| formula | space group | case | method | volume per atom [Å3/atom] |
|---|---|---|---|---|
| CdHg2ZnTe4 | I-4 | (001) plane strained biaxially by +0.8% | r2SCAN | 33.7 |